Simulation summary

* YPt2Al (space group No. 166), (11-20) surface, 8.7 Å film: rev-vdW-DF2 D(E) averaged from about 0.2 eV below to about 0.2 eV above E_F 0.542 states/eV per atom
* NiAgS4 (space group P2/c), neutral S-on-Ni antisite, 24-atom cell: GGA-PBEsol D(E) averaged from about 0.4 eV below to about 0.4 eV above E_F 0.504 states/eV per atom
* ZnPSeS2, neutral selenium-on-sulfur antisite (Se_S) in a sheet, 30-atom cell: HSE calculated largest gap near E_F 2.923 eV, calculated E_LUMO − E_HOMO 2.923 eV
* Al4NP3 (space group No. 38), lead dopant on an aluminum site (Pb_Al) (next to 4 P), 1 in 24: r²SCAN lattice parameter a 3.691 Å, unit-cell parameter b 7.423 Å, unit cell dimension c 10.40 Å, mean distance between the dopant and its 4 nearest neighbours 2.493 Å, ΔV/V (per-atom volumes) 1.214 %
* Ru2CoAl3 (space group No. 69), gallium dopant on an aluminum site (Ga_Al) (next to 2 Co and 6 Ru), 1 in 12: HSE D(E) averaged from about 0.4 eV below to about 0.4 eV above E_F 0.311 states/eV per atom
* TaSi6C7 (space group No. 160), nitrogen dopant on a carbon site (N_C) (site 2 of 7), 14.3% N: HSE D(E) averaged from about 0.4 eV below to about 0.4 eV above E_F 0.122 states/eV per atom
* distorted-rutile niobium(IV) oxide (space group No. 88), neutral interstitial hydrogen (H_i), 48-atom cell, O-rich: HSE (remark: doubtful: it includes the strain energy of another functional's geometry) E_form 1.2 eV
* RuRh2Al3 (space group P4/mmm): OFR2 D(E) averaged from about 0.4 eV below to about 0.4 eV above E_F 0.303 states/eV per atom
* Ru5Pt3 (space group No. 35), neutral ruthenium-site vacancy (V_Ru) (next to 5 Pt and 7 Ru), 32-atom cell: r²SCAN D(E) averaged from about 0.4 eV below to about 0.4 eV above E_F 1.133 states/eV per atom
* Bi2OS2 (space group Cmme), P substituting for S (4-fold site), 1 in 12: r2SCAN+D3(BJ) energy of substitution 2.0 eV
* Sn2HgBi2 (space group No. 2), (001) surface, 11.5 Å film: r²SCAN work function 4.2 eV
* rock salt lead polonide, neutral lead-on-polonium antisite (Pb_Po), 32-atom cell: r²SCAN average outward displacement of the defect's nearest neighbors -0.016 Å, maximum change in position of a host atom 0.016 Å
* SrPtGa6 (space group No. 123), neutral gallium-on-platinum antisite (Ga_Pt), 32-atom cell: r²SCAN (remark: doubtful) D(E) averaged from about 0.4 eV below to about 0.4 eV above E_F 0.243 states/eV per atom
* RbZnP (space group P-6m2), (11-20) surface, 6.1 Å film: LDA (remark: doubtful: it includes the strain energy of another functional's geometry) specific surface energy 0.6 J/m2
* Ba2Sr2O3 (space group Cmm2): GGA-PBEsol calculated VBM–CBM gap 0.3 eV
* TiPd4 (space group No. 87): r2SCAN-L D(E) averaged from about 0.2 eV below to about 0.2 eV above E_F 0.980 states/eV per atom
* Y3VPd12 (space group No. 123), neutral palladium-site vacancy (v_Pd) (site 1 of 5), 32-atom cell, from the pure elements: PET-OMat-S (machine-learned potential) E_form 1.6 eV
* wurtzite MgSe (space group P63mc), Si substituting for Se, 1 in 36: r²SCAN lattice parameter a 4.233 Å, unit cell dimension c 6.808 Å, mean distance between the dopant and its 4 nearest neighbours 2.674 Å, ΔV/V (per-atom volumes) 0.408 %
* Cr5Te6Se2 (space group No. 12), manganese dopant on a chromium site (Mn_Cr) (next to 1 Cr, 1 Se and 5 Te), 1 in 10: HSE M_tot per cell 29.45 Bohr magnetons, maximum local spin moment 4.024 Bohr magnetons
* Nb4W2RuCu (space group No. 166), neutral tungsten-site vacancy (V_W), 32-atom cell, from the pure elements: BEEF-vdW (remark: doubtful: it includes the strain energy of another functional's geometry) E_form 1.3 eV
* ordered Cd0.2Hg0.4Zn0.4Te (space group No. 5): r²SCAN hole conductivity effective mass (directional harmonic mean) 0.158 m_e
* CaZnSn (space group No. 186): GGA-PBEsol D(E) averaged from about 0.4 eV below to about 0.4 eV above E_F 0.127 states/eV per atom
* Mg9LaGa3 (space group No. 2), silver dopant on a magnesium site (Ag_Mg) (12-fold site), 1 in 18: HSE D(E) averaged from about 0.4 eV below to about 0.4 eV above E_F 0.324 states/eV per atom
* Fe3Al4 (space group No. 12), neutral iron-site vacancy (V_Fe) (next to 8 Al and 4 Fe), 42-atom cell: GGA-PBEsol average outward displacement of the defect's nearest neighbors -0.004 Å, maximum change in position of a host atom 0.063 Å
* YPdAs (space group No. 62): GGA-PBEsol heat of formation -1.3 eV/atom
* CaRh2Ge2 (space group No. 139), sodium dopant on a calcium site (Na_Ca), 1 in 5: r²SCAN lattice parameter a 4.137 Å, unit cell dimension c 10.41 Å, mean distance between the dopant and its 16 nearest neighbours 3.268 Å, ΔV/V (per-atom volumes) -0.186 %
* VSiSb (space group No. 129): HSE (remark: doubtful: it includes the strain energy of another functional's geometry) heat of formation -0.4 eV/atom
* SnGe13 (space group No. 44): LDA D(E) averaged from about 0.4 eV below to about 0.4 eV above E_F 0.055 states/eV per atom
* GeS2 (space group P42/nmc), Re substituting for Ge, 1 in 8: vdW-DF-cx (remark: doubtful) energy of substitution 1.1 eV
* MoPt9Cu2 (space group No. 123), neutral platinum-on-copper antisite (Pt_Cu), 48-atom cell: r²SCAN average outward displacement of the defect's nearest neighbors 0.028 Å, maximum change in position of a host atom 0.038 Å
* LuNiPb (space group No. 189): r²SCAN heat of formation -0.4 eV/atom
* Pt8Al (space group No. 139), (100) surface, 12.4 Å film: SG4 calculated VBM–CBM gap 0.0 eV